NiCr2O7 [P21], (10-1) surface by r2SCAN+U → surface energy σ 0.39 J/m²
tetragonal InNaP2 [P-421m] by r2SCAN+rVV10 → modulus of elasticity in shear 18 GPa, Young modulus 46 GPa